Simulation summary

Crystal, Symmetry, System, Theory, Remark, WF [eV]
orthorhombic tantalum iron germanide (TaFeGe), Pnma, "(010) face, thickness t = 3.8 Å", TM, doubtful, 4.37
monoclinic La3NTeSe, P21/m, "(010) face, thickness t = 8.4 Å", SCAN+rVV10, -, 2.90